HSE06 predicts that Ni on Sn's site in rutile SnO2 in P42/mnm (charge +1, spin 1/2, about C2v symmetry, nucleus: Sn with 6 O at 2.05 to 2.11 Å, 4.13 Å from the atom with the most spin, mean of 4 alike) (remark: the isotropic part lacks core polarization) has an isotropic ¹¹⁹Sn hyperfine coupling a of 10.5 MHz and an axial ¹¹⁹Sn hyperfine coupling b (A∥ = a + 2b) of -0.36 MHz. PBEsol on HSE06 geometries gives the Sn–W complex (Sn_Hf–W_Hf) in m-HfO₂ (charge 0, spin 1, about C1 symmetry, nucleus: Sn with 7 O at 2.03 to 2.35 Å, part of the defect, 3.41 Å from the atom with the most spin) (remark: the isotropic part lacks core polarization) an isotropic ¹¹⁹Sn hyperfine coupling a of -943 MHz and an axial ¹¹⁹Sn hyperfine coupling b (A∥ = a + 2b) of -4.75 MHz.